* amorphous Ga-Zn-O with Ga:Zn = 1:2, Zn atom (bonded to 4 O; 3.61 Å from the defect) at an O vacancy holding two H (charge +2; as one H on metal and a hydroxyl; the missing O was bonded to 2 Ga and 1 Zn; nearest metals Ga at 1.9 Å, Ga at 1.9 Å, Ga at 2.9 Å, Zn at 3.0 Å and Zn at 3.3 Å): HSE06 on r²SCAN geometries (remark: such values missed their lab check; a learned potential made the glass) ⁶⁷Zn C_Q 19.3 MHz
* amorphous Ga-Zn-O with Ga:Zn = 1:5, Zn atom (with a share of the trapped electrons; neighbours O at 1.99, 2.15 and 2.15 Å; nearest metal Zn at 2.42 Å; 1.63 Å from the defect) at an O vacancy (charge 0; the missing O was bonded to 1 Ga and 2 Zn; nearest metals Zn at 1.6 Å, Zn at 1.6 Å, Ga at 2.4 Å, Zn at 2.7 Å and Zn at 2.8 Å): LAK on r²SCAN geometries (remark: such values missed their lab check; a learned potential made the glass) ⁶⁷Zn C_Q -17.7 MHz, electric-field-gradient (EFG) asymmetry η 0.66
* amorphous mixed oxide of indium, gallium and zinc in the atomic proportions 1:1:2, Zn atom (bonded to 5 O at 2.01 to 2.28 Å), quenched, defect-free, sample ID 8: DFT-r2SCAN (remark: such values missed their lab check; a learned potential made the glass) ⁶⁷Zn C_Q 8.2 MHz, electric-field-gradient (EFG) asymmetry η 0.39
* a-InGaZnO4 (cooling rate 3 K/ps), Zn atom (bonded to 4 O; 3.93 Å from the defect) at an O vacancy holding two H (charge 0; as two H on metals; the missing O was bonded to 2 In and 2 Zn; nearest metals In at 2.0 Å, Zn at 2.0 Å, Zn at 2.2 Å, In at 2.7 Å and Ga at 3.3 Å): LAK on r²SCAN geometries (remark: such values missed their lab check; a learned potential made the glass) ⁶⁷Zn C_Q 17.4 MHz
* amorphous Ga-Zn-O with Ga:Zn = 1:1, Zn atom (bonded to 3 O at 1.88 to 1.93 Å), quenched, defect-free, sample ID 3: HSE06 on r²SCAN geometries (remark: such values missed their lab check; a learned potential made the glass) ⁶⁷Zn C_Q 53.3 MHz
* amorphous mixed oxide of indium, gallium and zinc in the atomic proportions 1:3:6, Zn atom (bonded to 4 O; 3.92 Å from the defect) at an O vacancy holding two H (charge +2; as one H on metal and a hydroxyl; the missing O was bonded to 2 Ga and 1 Zn; nearest metals Ga at 1.8 Å, Ga at 1.9 Å, Zn at 2.6 Å, Zn at 3.2 Å and Ga at 3.4 Å): LAK on r²SCAN geometries (remark: such values missed their lab check; a learned potential made the glass; the sign means little, as η is near 1) ⁶⁷Zn C_Q 12.0 MHz
* amorphous Ga-Zn-O with Ga:Zn = 5:1, Zn atom (bonded to 4 O; 3.85 Å from the defect) at an O vacancy holding two H (charge +2; as one H on metal and a hydroxyl; the missing O was bonded to 3 Ga; nearest metals Ga at 1.9 Å, Ga at 2.0 Å, Ga at 2.1 Å, Zn at 3.0 Å and Ga at 3.1 Å): LAK on r²SCAN geometries (remark: such values missed their lab check; a learned potential made the glass; the sign means little, as η is near 1) ⁶⁷Zn C_Q -22.2 MHz
* amorphous Ga-Zn-O with Ga:Zn = 2:1, Zn atom (bonded to 4 O and 1 H; to 4 O without the defect; 1.76 Å from the defect) at interstitial H (charge -1; as H on metal; nearest metals Ga at 1.6 Å, Zn at 1.8 Å, Ga at 3.0 Å, Ga at 3.1 Å and Ga at 3.2 Å): DFT-r2SCAN (remark: such values missed their lab check; a learned potential made the glass; usually not the lowest form at this charge; includes a lasting rearrangement of the glass) ⁶⁷Zn C_Q 19.8 MHz, electric-field-gradient (EFG) asymmetry η 0.41